First-principles data

Compound	Space group	System	Functional	Result
ZnTiIrGa intermetallic	F-43m	at the lattice parameters of MgTiIrGa	HSE06	mean nearest-neighbor separation 2.680 Å; average nearest-neighbor distance at the 8-coordinate Zn site 2.680 Å
Hf2PtNiGe2 (hafnium platinum nickel germanide)	R3m	at the lattice parameters of Ti2PtNiGe2	HSE06	mean nearest-neighbor separation 2.451 Å; average distance from the Hf site to its first coordination shell 2.649 Å
PbGeSi3	R3m	on the lattice of SnGeSi3	r2SCAN	mean nearest-neighbor separation 2.402 Å; average nearest-neighbor distance at the 4-coordinate Pb site 2.589 Å
Ga3AlBP5	Imm2	at the lattice parameters of Ga3AlBAs5	r2SCAN	mean nearest-neighbor separation 2.365 Å; average nearest-neighbor distance at the 4-coordinate P site 2.387 Å